Compound; Space group; Case; Functional; Remark; Result
gaseous GeF4; -; from the crystal with space group I-43m, 1 formula unit per primitive cell; rev-vdW-DF2; -; "dipole moment 0.00 D; lowest harmonic wavenumber 184 cm-1; mean Ge-F bond length 1.713 Å"
gaseous SbCl(NHMe); -; name: chloro(methylamido)antimony; ωB97M-V//ωB97X-D3(BJ); not checked against measurements; adiabatic ionization energy 7.05 eV
gas-phase protolysis Ru(C2H5)Cp(CO)2 + CH3OH → Ru(CH3O)Cp(CO)2 + C2H6; -; -; transition-state theory with Eckart tunneling on PBE0-D3(BJ)//ωB97X-D3(BJ); the same calculation in ωB97M-V missed its lab check on rates; "log10 of the rate constant in cm³ molecule⁻¹ s⁻¹ (100 °C, high-pressure limit) -42.5; log10 of the rate constant in cm³ molecule⁻¹ s⁻¹ (200 °C, high-pressure limit) -36.7; log10 of the rate constant in cm³ molecule⁻¹ s⁻¹ (300 °C, high-pressure limit) -32.8; log10 of the rate constant in cm³ molecule⁻¹ s⁻¹ (400 °C, high-pressure limit) -30.1"
polar orthorhombic (Pca21) HfO2 with Ce on 9.38% of the cation sites; -; stress-free, one quasi-random Hf29Ce3O64 cell, single domain, axis 1 the long one and 3 along the polarization as counted from fluorite; DFT (PBEsol); not checked against measurements; "piezoelectric constant e33 -1.46 C/m²; piezoelectric constant e31 -1.44 C/m²; piezoelectric constant e32 -1.33 C/m²; piezoelectric constant e15 -0.17 C/m²; piezoelectric constant e24 0.69 C/m²"
monoclinic zirconia; #14; chlorine substituting for oxygen neighboring the oxygen vacancy, charge +3, on the O site with 3 Zr at 2.05 to 2.16 Å; DFT (r2SCAN); -; "Bader charge of O (one atom 4.0 Å from the defect's centre) -1.33 e; Bader charge of O (one atom 4.1 Å from the defect's centre) -1.31 e; Bader charge of O (one atom 4.2 Å from the defect's centre) -1.33 e; Bader charge of O (one atom 4.8 Å from the defect's centre) -1.33 e"
amorphous In-Zn mixed oxide with a molar In-to-Zn ratio of 5:1; -; "Zn atom (bonded to 5 O; 3.68 Å from the defect) at an O vacancy (charge 0; the missing O was bonded to 4 In; nearest metals In at 1.8 Å, In at 2.0 Å, In at 2.8 Å, In at 2.8 Å and In at 3.7 Å)"; DFT (r2SCAN); "not checked against measurements; a learned potential made the glass; the structure isn't a minimum in HSE06; it may ionize in a larger cell; includes a lasting rearrangement of the glass; with the core hole its sign may differ"; "initial-state Zn 1s binding-energy shift (relative to its element's mean in the defect-free film) 0.32 eV; initial-state Zn 1s binding-energy shift (relative to the same atom without the defect) 0.17 eV"
bare Rh(111); -; Cl atom (bonded to 3 Rh of the surface) of reacted WCl6 (split into Cl5W (on Rh) and Cl (on Rh)), coverage 1.01 per nm²; PBEsol ΔSCF on r2SCAN+rVV10 geometries; "its lab check passed, but had no case like this; other products may be lower"; core-level Cl 2p3/2 binding energy (from the Fermi level, calibrated to one measured line) 198.68 eV
one Ru atom on a substrate-free GaS single layer with an isolated S vacancy in the uppermost S plane; -; where it lands from below; r2SCAN+rVV10; -; "Bader charge of Ru 0.36 e; Hirshfeld moment of Ru 1.84 μB; net spin moment 2 μB; shortest Ru-S distance 2.40 Å"
amorphous TiO2 with 4.1×10¹⁴ OH/cm²; -; "reaction O-H* + TiCl4 → O-TiCl3* + HCl at a full inhibitor layer of butanethiol (bound by BuSH + OH* → C4H9S* + H2O; 2.7 per nm²), 1.46 nm² cell"; r2SCAN+rVV10; "not checked against measurements; one patch of a glass that a learned potential made; the separated products may be too high"; reaction energy (from the separated reactants to the separated products) -0.51 eV
gas-phase reaction VO(NMe2)3 → V(O)H(NMe2)2 + MeN=CH2; -; -; CCSD(T)//PBE0-D3(BJ); not checked against measurements; activation enthalpy at 298 K (one step) 210.2 kJ/mol
(0001) face of beta-Si3N4 covered with 6.0 OH and 6.0 NH per nm²; -; ordered monolayer of the silanetriol C6H8O3Si (O-H* + R-Si(OH)3 → O-Si(OH)2R* + H2O, R = phenyl), 4 molecules per nm², 2 per cell; r2SCAN+rVV10 on rev-vdW-DF2 geometries; "this kind of calculation missed its lab check; such changes were mostly too negative; the silanes aren't cross-linked"; change in work function on coating (the step in the vacuum level, with no band bending) -2.54 eV
the third intermediate in the aqueous cleavage of the Si-O bond of Si(OSiH3)2F-OSiH3 (a cluster model of SiO2) by water (helped by H2PO4⁻); -; "3 further explicit waters, etchant at 1 mol/L, associative path; at this point: adduct"; ωB97M-V/SMD//B3LYP-D4; -; "Si-O Wiberg bond order (bond to the leaving group) 0.37; intrinsic atomic orbital charge on the central Si 1.92 e; intrinsic atomic orbital charge on the leaving O -0.87 e"
reaction iPr-amd* + HI* → HiPr-amd* + I* on Co(0001); -; HiPr-amd: N,N'-diisopropylacetamidine, iPr-amd: N,N'-diisopropylacetamidinate; r2SCAN+rVV10//rev-vdW-DF2; not checked against measurements; reaction energy (each species adsorbed separately) -1.61 eV
reaction C6H6* → CHCHCHCHCHCH* on Cu(111); -; -; RPBE//rev-vdW-DF2; the reactant is unbound in this method, so this means little; activation barrier from the adsorbed reactant 2.77 eV
the gas-phase ion-pair formation e⁻ + Pd(allyl)(OH) → Pd(allyl)⁺ + OH⁻ + e⁻; -; -; r2SCAN-D4//ωB97X-D3(BJ); not checked against measurements; thermochemical threshold energy at 0 K 8.33 eV
HZO; #2; lead substituting for zirconium, an ordered alloy; DD-RSH-CAM; spin-orbit coupling matters here, and is left out; "transition level above valence band (0/-2) 3.87 eV; transition level below conduction band (0/-2) 2.65 eV"
reaction Ru(dmbd)(CO)3* → Ru(CH3C(CH2)C(CH2)CH2)(CO)3* + H* on Ru(10-15); -; dmbd: 2,3-dimethylbutadiene; harmonic transition-state theory on r2SCAN+rVV10//rev-vdW-DF2; "the same calculation in rev-vdW-DF2 missed its lab check on barriers; it probably has a faster way to split; only an estimate, as no saddle converged"; "log10 of the forward rate constant in s⁻¹ (200 °C) 10.2; log10 of the forward rate constant in s⁻¹ (300 °C) 10.8; log10 of the forward rate constant in s⁻¹ (400 °C) 11.2; log10 of the backward rate constant in s⁻¹ (300 °C, per site at unit coverages) -1.4; log10 of the reaction probability per collision from the gas (300 °C) 0.0"
gas-phase dissociative electron attachment e⁻ + Si(allyl)F3 → Si(allyl)F2 + F⁻; -; -; ωB97M-V//ωB97X-D3(BJ); not checked against measurements; thermochemical threshold energy at 0 K 3.39 eV
solid phase of SiH4; -; molecular crystal, space group P212121, 4 formula units per primitive cell, hypothetical packing copied from the Ge analogue; r2SCAN+rVV10//rev-vdW-DF2; "the same calculation in rev-vdW-DF2 missed its lab check on differences between like compounds; the crystal has an imaginary mode"; "static sublimation energy (no vibrations) 18.6 kJ/mol; sublimation enthalpy at 298 K 13.8 kJ/mol"
Al in place of one Ru atom 4.2 Å below the Al/Ru-terminated RuAl(110) surface; -; -; rev-vdW-DF2; -; "height of Al above the clean surface's top atoms -4.14 Å; displacement of Al from the lattice site 0.08 Å; distance from Al to the nearest Al 2.69 Å; distance from Al to the nearest Ru 2.81 Å; Bader charge of Al 0.76 e; largest displacement of a host atom 0.18 Å"
SiHCl3 on the (101) surface of α-cristobalite SiO2 carrying 4.9 Si–CH3 groups per nm²; -; coverage 0.61 per nm², intact; HSE06-D3//r2SCAN+rVV10; not checked against measurements; adsorption energy (negative if bound) -0.44 eV
gaseous 1,3-dimethylimidazol-2-ylidene (IMe); -; "C atom (bonded to H, C and N; one of 2 alike), isolated molecule"; r2SCAN on r2SCAN+rVV10 geometries; -; "Bader charge of C (ground state) 0.42 e; Bader charge of C (with the core hole, counting its charge) -0.78 e"
gas-phase ion-pair formation e⁻ + Zr(vinyl)Cl3 → Zr(vinyl)Cl2⁺ + Cl⁻ + e⁻; -; -; r2SCAN-D4//ωB97X-D3(BJ); not checked against measurements; thermochemical threshold energy at 0 K 8.35 eV
vacancy-compensated Mg-doped Pca2₁ HfO2, Mg on 3.12% of cation sites and vacancies on 1.56% of O sites; -; (111) film at -3% biaxial strain, one quasi-random Hf31MgO63 cell, uniform polarization reversal with the polar and spacer layers swapping roles; DFT (PBEsol); not checked against measurements; "switching barrier 44.7 meV per formula unit; energy of the reversed state relative to the start, with the dopants left in place 31.7 meV per formula unit; spontaneous polarization (half the charge switched along c) 56.0 μC/cm²"
amorphous In-Ga-Zn-O (In:Ga:Zn = 3:2:1); -; "In atom (neighbours O at 2.10, 2.11, 2.13, 2.19, 2.25 and 2.29 Å; nearest metal Ga at 3.07 Å; 4.93 Å from the defect) at an O vacancy (charge +1; the missing O was bonded to 1 In, 1 Ga and 1 Zn; nearest metals Ga at 1.9 Å, Zn at 2.5 Å, In at 2.6 Å, In at 3.1 Å and Ga at 3.4 Å)"; DFT (r2SCAN); "a learned potential made the glass; it may ionize in a larger cell; this form is never the stable one in HSE06"; "net s spin on the atom (in its PAW sphere) 0.003 electrons; net p spin on the atom (in its PAW sphere) 0.001 electrons; net d spin on the atom (in its PAW sphere) 0.000 electrons"
gaseous GeMe(OH); -; name: hydroxo(methyl)germanium; ωB97M-V without VV10//ωB97X-D3(BJ); not checked against measurements; mean static electronic polarizability 7.84 Å³
HfO2 on In3GaZn2O8 (both amorphous); -; "In atom (bonded to 6 O at 2.16 to 2.29 Å; 1.8 Å into the amorphous In3GaZn2O8 from the interface) in a stack"; HSE06 ΔSCF; "atoms' shifts narrowly missed their lab check; one small model of the interface"; core-level In 3d binding-energy shift (relative to the mean line inside the amorphous In3GaZn2O8) 0.29 eV
a-InGaZnO4 at a low density of 5.24 g/cm³; -; O atom (bonded to 2 In and 1 Ga at 1.83 to 2.21 Å), defect-free, quenched sample 7; r2SCAN with semicore states; "such values missed their lab check; a learned potential made the glass"; quadrupole coupling C_Q of ¹⁷O 5.63 MHz
rock salt magnesium oxide; -; hydrogen in an interstitial position, charge 0, spin 1/2, about Td symmetry, nucleus: O with 1 H at 1.93 Å and 6 Mg at 2.06 to 2.19 Å, 1.93 Å from the atom with the most spin, mean of 4 alike; r2SCAN on HSE06 geometries; this charge is never the stable one; "quadrupole coupling eQVzz/h of ¹⁷O -0.40 MHz; net spin on the atom (in its Voronoi cell) 0.114 electrons"
α-tin monoxide; -; ruthenium in an interstitial position; hybrid DFT (HSE06); "a lower state may be missing; this method missed its lab check"; lowest stable charge 0.00 e
Co(CO)4* → Co(CO)3* + CO* on Si-terminated CoSi2(111) with 16.1 preadsorbed Si atoms/nm²; -; 1.12 nm² cell; optB88-vdW//rev-vdW-DF2; "the same calculation in rev-vdW-DF2 missed its lab check on clean surfaces' barriers; the barrier may be too high, as the path starts above the reactants' lowest state; the top lies below the separated reactants or products"; "activation barrier from the adsorbed reactant 0.71 eV; reverse activation barrier from the separately adsorbed products -0.07 eV; energy of the transition state relative to the gas-phase reactant -0.98 eV"
hydroxylated wurtzite ZnO(0001), with 5.6 bridging OH per nm²; -; "reaction O-ZnEt* + O3 → O-Zn(CH2CH2-OOOH)* (oxidant's insertion; following O-H* + ZnEt2 → O-ZnEt* + C2H6; the grafted Zn is bonded to one O and one OH of the surface), 1.08 nm² cell"; r2SCAN+rVV10; "an electron probably moves on adsorption; its electronic state is in doubt; the polar slab has an unscreened field; the surface has already gained unpaired spins"; "zero-point correction to the activation barrier (from the adsorbed state) -0.15 eV; zero-point correction to the adsorption energy before reaction 0.03 eV"